{"compound": "ruthenium dioxide (RuO₂)", "space_group": "P4₂/mnm, #136", "system": "fluorine trapped by the ruthenium vacancy, 2 Ru and 2 O around the F atom, O of the host moved out of lattice position", "method": "DFT (r2SCAN)", "remark": "run without spin, though r2SCAN would give the crystal moments", "smallest ħω of the three localized F modes in a rigid host lattice [meV]": 25, "energy quantum of the second-highest of the three localised fluorine vibrations with the host held fixed [meV]": 47, "highest F vibrational frequency ħω in the rigid-lattice approximation [meV]": 52}